{"compound": "monoclinic Hf2SSe2Te", "space_group": "Pm", "method": "r²SCAN+rVV10", "enthalpy of formation [eV per atom]": -1.5}
{"compound": "orthorhombic AlB2N2P (100) surface", "space_group": "Imm2", "system": "5.1-Å-thick slab", "method": "PBE+D3", "electron affinity (EA) [eV]": 4.5}
{"compound": "InBTeF4", "space_group": "F-43m", "method": "r²SCAN+SOC", "remark": "doubtful: it includes the strain energy of another functional's geometry", "enthalpy of formation [eV per atom]": -2.1}
{"compound": "tetragonal ZrTiO4 (zirconium titanate)", "space_group": "I-4m2", "method": "CHGNet 0.3.0 (machine-learned potential)", "cell volume per atom [Å³ per atom]": 13}
{"compound": "rhombohedral CoFe (11-20) surface", "space_group": "R-3m", "system": "8.9-Å-thick slab", "method": "EAM (force field)", "γ_surf [J/m^2]": 2.0}
{"compound": "trigonal HfSeTe", "space_group": "P3m1", "system": "two-dimensional (2D) nanosheet, 1 monolayer", "method": "PET-OMAD-S (machine-learned potential)", "remark": "doubtful: it includes the strain energy of another functional's geometry", "enthalpy of formation [eV per atom]": -1.1}
{"compound": "monoclinic GeSiS2Se2", "space_group": "C2", "system": "neutral S-on-Se antisite (SSe), supercell size: 30 atoms", "method": "DFT (LDA)", "average outward displacement of the defect's nearest neighbors [Å]": -0.042, "maximum atomic displacement in the host lattice [Å]": 0.074}
{"compound": "hexagonal InCuGa2O4", "space_group": "P-6m2", "system": "neutral O self-interstitial (O_{i}), supercell size: 32 atoms", "method": "DFT-r2SCAN", "computed energy gap between occupied and unoccupied states [eV]": 0.000}
{"compound": "rhombohedral PbSnSSe", "space_group": "R3m", "method": "DFT-PBEsol", "bulk modulus [GPa]": 57}
{"compound": "MgO", "system": "(0001) film, about 11 Å thick, with Zn for the outermost Mg", "method": "DFT (LDA)", "electron affinity (EA) [eV]": 4.0}
{"compound": "monoclinic PdNiSi2 (100) surface", "space_group": "P21", "system": "9.0-Å-thick slab", "method": "DFT-PBE", "computed band gap [eV]": 0.0}
{"compound": "K", "space_group": "Im-3m", "system": "(111) surface, 16.6 Å film", "observed": "K (Im-3m): mean surface energy 0.12 J/m²", "method": "DFT-r2SCAN", "remark": "doubtful: it includes the strain energy of another functional's geometry", "γ_surf [J/m^2]": 0.2}
{"compound": "trigonal B2NP", "space_group": "P3m1", "method": "DFT-PBE", "remark": "doubtful", "ε(0)": 10}
{"compound": "monoclinic InGaAl4N6", "space_group": "Cm", "system": "O substitutional on N (ON) (site 1 of 6), 1/24 substitution", "method": "DFT (LDA)", "remark": "doubtful: it includes the strain energy of another functional's geometry", "substitutional energy [eV]": -0.7}
{"compound": "tetragonal ZnS (zinc monosulfide)", "space_group": "P42/mnm", "system": "(001) surface plane, 11.4-Å-thick slab", "observed": "bulk ZnS (phase not stated): band gap 3.68 eV (300 K, direct)", "method": "HSE06@PBE", "computed band gap [eV]": 3.6}
{"compound": "trigonal TiTaAlC (10-10) surface", "space_group": "P-3m1", "system": "13.3-Å-thick slab", "method": "DFT-PBE", "N(E) within ~0.2 eV of EF [states/eV per atom]": 0.545}
{"compound": "tetragonal Hf2TiC3", "space_group": "I4/mmm", "system": "B substitutional on C (BC) (next to 5 Hf and 1 Ti), 1/15 substitution", "method": "PET-MAD-S 1.6 (machine-learned potential)", "substitutional energy [eV]": 1.5}
{"compound": "rhombohedral InAl2GaO6", "space_group": "R3", "method": "RPBE+D3", "remark": "doubtful: it includes the strain energy of another functional's geometry", "enthalpy of formation [eV per atom]": -2.2}
{"compound": "trigonal CdZnO2", "space_group": "P3m1", "system": "N substitutional on O (NO) (next to 3 Cd and 1 Zn), doped with 12.5% nitrogen, biaxially strained by -2.4% in the ordered crystal's own (0001) plane", "method": "DFT-PBEsol", "remark": "doubtful", "total spin moment ms of the cell [μ_B]": 1.031, "maximum spin magnetic moment on a single atom [μ_B]": 0.465}
{"compound": "orthorhombic Mo2S3Se", "space_group": "Pmn21", "system": "neutral S-on-Se antisite (SSe), supercell size: 24 atoms", "method": "PBE+D3(BJ)", "average outward displacement of the defect's nearest neighbors [Å]": -0.023, "maximum atomic displacement in the host lattice [Å]": 0.024}
{"compound": "MgCoF4", "space_group": "Cmmm", "system": "(010) surface, 6.6 Å film", "method": "DFT-PBE", "total magnetic moment per atom [μB/atom]": 0.5}
{"compound": "MgZnO2", "space_group": "P3m1", "system": "(11-20) surface, 9.9 Å film", "method": "PET-MAD-S 1.6 (machine-learned potential)", "γ_surf [J/m^2]": 1.3}
{"compound": "tetragonal NaPb (110) surface", "space_group": "P4/mmm", "system": "7.1-Å-thick slab", "method": "DFT-PBEsol", "N(E) within ~0.2 eV of EF [states/eV per atom]": 0.679}
{"compound": "SiSn", "space_group": "Imm2", "system": "(010) surface, 6.3 Å film, hydrogen-capped", "method": "PBE+D3", "E_vac − E_VBM [eV]": 4.1}